Calculations on NbHfRu₄Si₄ (space group P4/mmm) with BLYP yield a calculated electronic band gap of 0.00 eV.
With PBE+U, we obtain for calcium titanium oxide (space group P4mm) a calculated electronic band gap of 2.79 eV. As measured, CaTiO3 (perovskite, Pnma) has a band gap of 3.5 eV (approximate).
With rSCAN, we obtain for Hg₄GeS₆ (space group Cc) (biaxial ε∥ = +1.5%, (001) plane) a calculated electronic band gap of 0.59 eV.
With SCAN, we obtain for AlNbTiC (space group P3̄m1) (biaxial ε∥ = +1.5%, (0001) plane) a calculated electronic band gap of 0.00 eV.